DFT results

With PBEsol, we obtain for the band of the Al-O stretch of OH bonded to two Al (2 modes per cell) at the reacting site before the step O-H* + O-MoF5* → (O)2MoF4* + HF (earlier: MoF6 binds at O-H and loses F as HF) on hydroxyl-terminated α-Al2O3(0001) (15.3 μ-OH/nm²) (computational cell 1.4 nm² in area) (remark: such values missed their lab check in r2SCAN+rVV10; less sure, as it couples to atoms that were held) an intensity-weighted ⟨ν̃_harm⟩ of 683 cm⁻¹. With HSE06//r²SCAN+rVV10, we obtain for initially bare ZrO2(-111) (monoclinic phase) + 6.8 HCl/nm² adsorbed (periodic surface cell, 1.33 nm² in area) (remark: a rebuilt layer, which a real surface needn't reach) a shift of the vacuum level from the unmodified surface, relative to the potential deep in the slab of 1.67 eV. With r2SCAN, we obtain for an O atom (bonded to 3 Ga; 1.79 Å from the defect) at interstitial H (charge -1; as a hydroxyl; nearest metals Zn at 2.3 Å, Zn at 2.4 Å, Ga at 2.5 Å, Ga at 2.6 Å and In at 2.6 Å) in amorphous In-Ga-Zn oxide (In:Ga:Zn = 3:1:1) (remark: not checked against measurements; a learned potential made the glass; it may ionize in a larger cell; metals trap two of the electrons, and in HSE06 such forms are almost never as stable as charge +1; without the cell's charged background, about 0.2 eV higher per unit of positive charge; with the core hole its sign may differ) an initial-state O 1s core-level binding energy shift relative to the O average in the defect-free film of 0.74 eV and an initial-state O 1s core-level shift (CLS) from the same atom's binding energy in the pristine structure of 0.04 eV. Calculations on gaseous FeI2(CO)4 (name: tetracarbonyldiiodoiron) with ωB97M-V without VV10//ωB97X-D3(BJ) (remark: not checked against measurements) yield an isotropic static electronic polarizability of 23.1 Å^3. With rev-vdW-DF2, we obtain for the reaction SiFCH3* → SiCH3* + F* on Ir(111) (remark: this method missed its lab check) a forward barrier E_a,fwd, referenced to the adsorbed reactant of 1.07 eV. With RPBE//rev-vdW-DF2, we obtain for the reaction Mo(N(CH3)2)(NH)* → Mo(HN(CH3)2)N* on Mo/N-terminated β-Mo2N(001) a forward barrier E_a,fwd, referenced to the adsorbed reactant of 1.68 eV. With LAK ΔSCF on r²SCAN geometries, we obtain for an O atom (bonded to 2 Si at 1.64 to 1.67 Å with an angle of 94°; 4.2 Å into the amorphous SiO2 from the electrode's outer plane) in a stack of amorphous SiO2 capacitor with TiN(001) electrodes and 1.7 excess O atoms per nm² (remark: atoms' shifts narrowly missed their lab check; one small model of the interface; the shift's zero is unsure by a few tenths of an eV) an oxygen 1s binding energy minus its average over the amorphous SiO2 region 3 to 5.5 Å away from the metal of -0.21 eV. With r²SCAN+rVV10//rev-vdW-DF2, we obtain for the reaction Al(N(CH3)2)2(iPr-amd)* → Al(N(CH3)2)(iPr-amd)* + N(CH3)2* on Al-terminated θ-CuAl2(001) (iPr-amd: N,N'-diisopropylacetamidinate) (remark: the same calculation in rev-vdW-DF2 missed its lab check) a forward barrier E_a,fwd, referenced to the adsorbed reactant of 0.92 eV and a transition-state energy referenced to the vapor-phase reactant of -1.51 eV. Calculations on the band of the bend of OH bonded to Si (one mode per cell) at the reacting site after the step O-H* + SiPh(OMe)3 → O-SiPh(OMe)2* + MeOH on amorphous SiO2 with 4.1 OH/nm² (computational cell 1.5 nm² in area) with rev-vdW-DF2 (remark: such values missed their lab check in r2SCAN+rVV10; one small patch, and a learned potential made the glass; the product may have lower forms) yield a harmonic wavenumber of 1066 cm⁻¹. Calculations on Be-doped monoclinic ZrO2 (P21/c) with Be on 3.12% of cation sites and charge-compensating vacancies on 1.56% of O sites (zero stress, one Zr31BeO63 special quasirandom structure (SQS)) with PBEsol yield a mean static dielectric constant at fixed strain of 20.2, a lowest principal low-frequency permittivity at constant strain, electronic plus ionic of 16.7, an intermediate principal low-frequency dielectric constant at constant strain, ionic plus electronic of 21.3 and a greatest principal value of the static relative permittivity tensor at zero strain change of 22.5. Calculations on Ni 4-atom cluster supported on TiN(111) with a complete O layer occupying the next layer of N sites (most stable cluster geometry obtained, surface reaction not included) with RPBE (remark: the same calculation in r2SCAN+rVV10 missed its lab check; an idealized termination) yield an energy gain per atom on clustering of isolated adatoms (positive if clustering is favourable) of 0.67 eV, an energy required to detach a single atom from the cluster onto the bare surface as an isolated adatom of 1.40 eV, a formation energy per atom relative to the bulk metal of 1.55 eV and a mean adsorption energy per atom relative to free atoms (positive = exothermic) of 2.59 eV. Calculations on an O vacancy with an extra NH near the interface between amorphous InGaZnO4 and its amorphous SiO2 overlayer (structural model 2) (0.5 Å from interface 2 on the amorphous InGaZnO4 side) with r2SCAN (remark: one site in one model; the passivant doesn't stay bonded at the defect; not checked against measurements) yield a binding energy of NH at the defect relative to a free NH radical (positive if bound), same charge +1 before and after of 5.00 eV. Calculations on F_i in zinc-blende GaP (q = -1) with PBEsol yield an isotropic on-site force constant of F of 4.3 eV/Å². Calculations on an isolated neutral Al–Br atom pair (lowest-energy electronic solution found, vs. two non-interacting atoms) with scalar-relativistic ωB97M-V (remark: not checked against measurements) yield an interaction energy at a separation of 1.8 Å of -1.795 eV and an interaction energy at a separation of 2 Å of -3.916 eV. With rev-vdW-DF2, we obtain for SiClI3 adsorbed on Si-terminated t-WSi2(112) (remark: this method missed its lab check; an adsorbate has partly split) a surface binding energy of the adsorbate, E_b (negative if bound) of -1.22 eV and an energy of formation from HCl(g), SiH4(g), HI(g) and H2(g) of -3.97 eV. Calculations on Hg2Cd [No. 139] (structure optimized with r2SCAN) with PBEsol + Boltzmann transport with a constant mean free path (remark: not checked against measurements; the lattice has imaginary phonons at 295 K in one or more functionals) yield a three-axis average of the transverse orbital MR at a field-mean free path product of 100 T nm of 2.0 %, a three-axis average of the transverse orbital MR at a field-mean free path product of 1000 T nm of 42 %, an orbital contribution to the longitudinal magnetoresistance at Bλ = 100 T nm, averaged over x, y and z of 1.4 % and an orbital contribution to the longitudinal magnetoresistance at Bλ = 1000 T nm, averaged over x, y and z of 24 %. Calculations on a free-standing (101) film of 5 cation layers cut from tetragonal (P42/nmc) HfO2 (indexed on a 3.6 × 3.6 × 5.2 Å cell, with 4 × (O replaced by NH) on each face per 45 Å² cell) with r²SCAN on r²SCAN+rVV10 geometries (remark: not checked against measurements) yield an energy of the parent bulk crystal relative to the bulk monoclinic (P21/c) phase of 147.5 meV per cation. With CCSD(T)-corrected RPA+rSE//r²SCAN+rVV10, we obtain for HF adsorbed on Si(111)-(1×1)-Cl with monolayer Cl termination of the top Si atoms (undissociated, 0.87 molecules/nm²) (remark: not checked against measurements) an adsorption energy, negative when adsorption is favourable of -0.12 eV. With transition-state theory with Eckart tunneling on PBE0-D3(BJ)//ωB97X-D3(BJ), we obtain for the bimolecular oxidative-addition reaction between Ni(CO)3(g) and HI(g) producing NiHI(CO)3(g) (remark: the same calculation in ωB97M-V missed its lab check on rates; one step's saddle wasn't found in DFT; may be far slower at low pressure) a log₁₀[k_∞(100 °C)/(cm³ molec⁻¹ s⁻¹)] of -14.6, a log₁₀[k_∞(200 °C)/(cm³ molec⁻¹ s⁻¹)] of -14.3, a log₁₀[k_∞(300 °C)/(cm³ molec⁻¹ s⁻¹)] of -14.1 and a log₁₀[k_∞(400 °C)/(cm³ molec⁻¹ s⁻¹)] of -13.9. Calculations on the gas-phase reaction WCl5(NCO) → WCl5 + NCO with a collision-limit estimate on CCSD(T)//PBE0-D3(BJ) (remark: not checked against measurements; spin-orbit coupling is treated only roughly) yield a log10(k∞,max/s⁻¹) at 200 °C of -7.5, a log10(k∞,max/s⁻¹) at 300 °C of -2.9 and a log10(k∞,max/s⁻¹) at 400 °C of 0.4. With a mean-field microkinetic model on r²SCAN+rVV10//rev-vdW-DF2 (worse than guessing on published processes), we obtain for thermal ALD of Ni2Si on Ni-terminated δ-Ni2Si(100) (axes b < a < c) from NiCp2, then SiHCl3, then H2 (doses: 10 Pa for 2 s then 100 Pa for 10 s then 100 Pa for 10 s, with 5 s purges) (remark: this model missed its lab check; the model has no sink for the precursor's carbon, so any that stays limits growth; some by-products' volatility is assumed; self-limited growth, off the film's composition) a net Ni deposition per ALD cycle at 200 °C of 0.79 atoms/nm² and a net Si deposition per ALD cycle at 200 °C of 0.59 atoms/nm². With LAK + defect scattering theory, we obtain for a Cl substitutional on Al in Al$_3$Os$_2$ [I4/mmm] (the 2a Al site) (remark: not checked against measurements) a direction-averaged residual resistivity per atomic percent in the dilute limit of 44.2 μΩ cm per at.%. With r2SCAN, we obtain for a Zn atom (bonded to 4 O at 1.93 to 2.00 Å) in low-density a-InGaZnO4 (ρ = 5.53 g/cm³) (quenched sample no. 7, free of defects) (remark: such values missed their lab check; a learned potential made the glass; the sign means little, as η is near 1) a nuclear quadrupole coupling constant C_Q of ⁶⁷Zn of -17.4 MHz and an asymmetry parameter η of the electric field gradient tensor of 0.95. Calculations on gaseous RuH(BH2O)F4 with ωB97M-V//ωB97X-V (remark: spin-contaminated; a species has a lower, rearranged form) yield a spin multiplicity M of the ground electronic state of 3.